Simulation summary

Sr2MgSbO6 in Fm-3m was studied in r2SCAN, where its lightness in the CIE L*a*b* color space equals 18, its color coordinate a* equals -5, its CIELAB b* equals -15 and its C*$_{ab}$ equals 16. Ca2Ni5Zn5 in Pmmm was studied in r2SCAN, where its lightness in the CIE L*a*b* color space equals 80, its color coordinate a* equals 1, its CIELAB b* equals 10 and its C*$_{ab}$ equals 10. BaMg3Rh2 in P6/mmm was studied in r2SCAN, where its lightness in the CIE L*a*b* color space equals 73, its color coordinate a* equals -2, its CIELAB b* equals -4 and its C*$_{ab}$ equals 5. Within r2SCAN, AcCu$_2$Al in R$\bar{3}$m, rhombohedral is found to have a lightness in the CIE L*a*b* color space of 83, a color coordinate a* of 2, a CIELAB b* of 20 and a C*$_{ab}$ of 20. Within r2SCAN, MnCuAuGa in F-43m is found to have a lightness in the CIE L*a*b* color space of 74, a color coordinate a* of 8, a CIELAB b* of 3 and a C*$_{ab}$ of 9. Within r2SCAN+rVV10, C$_{18}$H$_{16}$BrS$_8$ in P$\bar{1}$, triclinic is found to have a lightness in the CIE L*a*b* color space of 47, a color coordinate a* of -1, a CIELAB b* of -2 and a C*$_{ab}$ of 3. Within r2SCAN, Hf$_3$Zr$_2$As$_2$ in C2/m, monoclinic is found to have a lightness in the CIE L*a*b* color space of 77, a color coordinate a* of 0.00, a CIELAB b* of 3 and a C*$_{ab}$ of 3. Within r2SCAN, ScHf3C2Se2 in P3m1 is found to have a lightness in the CIE L*a*b* color space of 69, a color coordinate a* of 4, a CIELAB b* of 5 and a C*$_{ab}$ of 6. Within r2SCAN, Mg$_2$Rh$_2$As in P4/mbm, tetragonal is found to have a lightness in the CIE L*a*b* color space of 75, a color coordinate a* of 5, a CIELAB b* of 2 and a C*$_{ab}$ of 5. La$_2$YScP$_4$ in P2/m, monoclinic was studied in r2SCAN, where its lightness in the CIE L*a*b* color space equals 65, its color coordinate a* equals 0.00, its CIELAB b* equals -1 and its C*$_{ab}$ equals 1. ordered Sc$_2$Mg$_{0.5}$Zn$_{0.5}$Ir in R$\bar{3}$m, rhombohedral was studied in r2SCAN, where its lightness in the CIE L*a*b* color space equals 68, its color coordinate a* equals 4, its CIELAB b* equals 0.00 and its C*$_{ab}$ equals 4. Ba$_4$HgIn in P4/mmm, tetragonal was studied in r2SCAN, where its lightness in the CIE L*a*b* color space equals 78, its color coordinate a* equals 2, its CIELAB b* equals 11 and its C*$_{ab}$ equals 11.